Calculated properties

We ran RPBE on Ti2ZrMoHfN5 (space group Cm) (remark: doubtful: it includes the strain energy of another functional's geometry) and found that its mixing energy relative to Hf2ZrTi2N5 and Mo2ZrTi2N5 in the C2/m structure is -6.610 meV/atom.